DFT results

- La10CuAu in I4/mmm: SevenNet-l3i5 (machine-learned potential) (remark: doubtful: it relaxed to a cell whose proportions differ from the given one's by over 8%) transverse speed of sound in a polycrystal 1.078 km/s, elastic Debye temperature 112.3 K
- KTlInTaSe4 in I222: N12 transverse speed of sound in a polycrystal 1.176 km/s, elastic Debye temperature 124.5 K
- CoPt2Ni2 intermetallic in I4mm: PBEsol transverse speed of sound in a polycrystal 2.662 km/s, elastic Debye temperature 382.7 K
- ordered In0.2Ga0.8N in Imm2: r2SCAN transverse speed of sound in a polycrystal 3.890 km/s, elastic Debye temperature 560.4 K
- AuAlS2 (gold aluminum sulfide) in P2/c: PBEsol transverse speed of sound in a polycrystal 2.367 km/s, elastic Debye temperature 298.6 K
- Hf5TiS6 (hafnium titanium sulfide) in P-62m: PET-OMAD-S (machine-learned potential) transverse speed of sound in a polycrystal 3.284 km/s, elastic Debye temperature 426.8 K
- In2AlP2As in P3m1: PBEsol transverse speed of sound in a polycrystal 2.776 km/s, elastic Debye temperature 317.2 K
- ordered In0.8Al0.2Sb in I-4m2: r2SCAN transverse speed of sound in a polycrystal 2.132 km/s, elastic Debye temperature 218.1 K
- Sc5GaN6 (scandium gallium nitride) in Cm: PET-OMAD-S (machine-learned potential) transverse speed of sound in a polycrystal 3.515 km/s, elastic Debye temperature 492.0 K
- CrCoSe2 (chromium cobalt selenide) in P-31m: PBEsol (remark: doubtful) transverse speed of sound in a polycrystal 2.300 km/s, elastic Debye temperature 306.0 K
- ordered Ge0.5Sn0.5Te0.25S0.25Se0.5 in Cm: SevenNet-0 (machine-learned potential) (remark: doubtful: it relaxed to a cell whose proportions differ from the given one's by over 8%) transverse speed of sound in a polycrystal 1.204 km/s, elastic Debye temperature 132.2 K
- ordered TiGe0.5Si0.5 in Amm2: PBEsol transverse speed of sound in a polycrystal 3.110 km/s, elastic Debye temperature 404.2 K
- VMo2Co9 intermetallic in P-3m1: SevenNet-l3i5 (machine-learned potential) transverse speed of sound in a polycrystal 3.422 km/s, elastic Debye temperature 507.6 K
- Mo6AlGe (molybdenum aluminum germanide) in Pm-3: PET-OMAD-S (machine-learned potential) transverse speed of sound in a polycrystal 3.713 km/s, elastic Debye temperature 500.4 K
- Cd4Se3O in Cm: MACE-MPA-0 (machine-learned potential) transverse speed of sound in a polycrystal 1.466 km/s, elastic Debye temperature 166.1 K
- Sc3CoIrSn intermetallic in I4/mmm: SevenNet-0 (machine-learned potential) transverse speed of sound in a polycrystal 1.947 km/s, elastic Debye temperature 247.0 K